Simulation summary

compound	symmetry	method	result
MgGaAlS3Te	P1	SCAN+rVV10	cell volume per atom 24.3 Å³ per atom
Zr2AlSi2	Immm	DFT (PBEsol)	lowest optical-branch frequency at the BZ center (negative for an imaginary mode) 131.7 cm⁻¹